{"compound": "Ti2Cu", "space_group": "I4/mmm", "system": "pair: Cu Ti", "method": "PET-MAD, in a cluster expansion on structures that the potential relaxed and DFT didn't", "disordering temperature from a cluster expansion fitted to a machine-learning potential [K]": 1880, "complete disordering temperature (MLIP-based cluster expansion) [K]": 1910, "cluster-expansion ordering energy based on a machine-learned interatomic potential [meV atom⁻¹]": 114}
{"compound": "TaO(PO4)", "space_group": "P212121", "system": "no spin", "method": "r2SCAN+U+rVV10", "calculated bandgap energy [eV]": 4.04}
{"compound": "Nb₂BS", "space_group": "P6₃/mmc", "method": "r²SCAN", "V/N [Å^3/atom]": 14.2}
{"compound": "Ga₆Sr₅O₁₄", "space_group": "P2₁/c", "method": "r²SCAN", "bulk modulus K [GPa]": 97}
{"compound": "KBiS2", "space_group": "R-3m", "method": "the relaxation of a second structure type (r2SCAN)", "DFT-calculated bandgap of the chalcopyrite phase [eV]": 1.63}
{"compound": "Ir₃Tc", "space_group": "P6₃/mmc", "method": "r²SCAN", "magnetic moment per atom [μB/atom]": 0.00}
{"compound": "AlKTe₂", "space_group": "I4/mcm", "method": "r²SCAN", "bulk modulus K [GPa]": 21}
{"compound": "NbYGe", "space_group": "P4/nmm", "method": "r²SCAN", "V/N [Å^3/atom]": 21.3}
{"compound": "CrFe₃Zn₂O₈", "space_group": "R-3m", "method": "G0W0@HSE06", "spin-conserving Eg^dir (G0W0/HSE06) [eV]": 3.80, "CBM exchange splitting (G0W0, HSE06 starting point) [eV]": 1.43, "G0W0 quasiparticle band gap with an HSE06 starting point [eV]": 3.61, "VBM exchange splitting ΔEex (G₀W₀/HSE06) [eV]": 0.25}
{"compound": "YAlCO", "space_group": "P63mc", "method": "r²SCAN", "V/N [Å^3/atom]": 13.4}
{"compound": "cubic Al₂Sr₃O₆", "method": "HSE", "calculated direct gap Eg^dir [eV]": 5.70, "experiment": "band gap = 6.3 eV"}
{"compound": "natroxalate (Na₂C₂O₄)", "method": "r²SCAN", "density ρ [g/cm3]": 2.39, "ΔE vs. competing phases [meV atom⁻¹]": 22, "cohesive energy (E_coh) [eV/atom]": 5.24}
{"compound": "CuC₂N₂H₁₀Cl₄", "space_group": "P2₁/c", "method": "r2SCAN+rVV10", "bulk modulus K [GPa]": 24}
{"compound": "AlSiSe₃", "space_group": "P-31m", "method": "r2SCAN+rVV10", "shear modulus [GPa]": 21, "modulus of elasticity [GPa]": 54}
{"compound": "(001) ordered CdSiSb₁.₅P₀.₅ surface", "space_group": "C2", "method": "r²SCAN", "remark": "may be polar", "surface energy γ [J m-2]": 0.64}
{"compound": "Ga₂Mg₂Se₅", "space_group": "P-3m1", "method": "r2SCAN+rVV10", "bulk modulus K [GPa]": 40}